Task: estimate the r2SCAN result for an In atom (bonded to 5 O; to 6 O without the defect; 2.43 Å from the defect) at an O vacancy (charge 0; the missing O was bonded to 1 In, 1 Ga and 1 Zn; nearest metals Ga at 1.6 Å, In at 2.4 Å, Zn at 2.5 Å, Zn at 2.8 Å and In at 3.0 Å) in amorphous InGaZnO4 (cooled at 270 K/ps) (remark: such values missed their lab check, which had only other elements; a learned potential made the glass; it may ionize in a larger cell; the sign means little, as η is near 1).
Answer: C_Q(¹¹⁵In) 283 MHz and asymmetry parameter η of the electric field gradient tensor 0.94